optB86b-vdW on r2SCAN geometries gives K dissolved in TiSi2 (Fddd, No. 70) (chemical-potential range limited by precipitation of the pure elements or by vacancies forming spontaneously, without other compounds as competing phases) (remark: the same calculation in r2SCAN missed its lab check) an equilibrium activation energy Q for diffusion via Si vacancies in the Ti-rich limit, measured from its lowest-energy site of 1.97 eV and a Q (V_Si mechanism, equilibrium, Si-rich, from the most stable site) of 2.80 eV.